Computed values

crystal  symmetry  functional  remark  excess enthalpy over a mechanical mixture of I4/m La₅TlSe₄ and I4/m La₅TlS₄ [meV per atom]
La₅SSe₃Tl  Cm, monoclinic  BLYP  doubtful: it includes the strain energy of another functional's geometry  3.168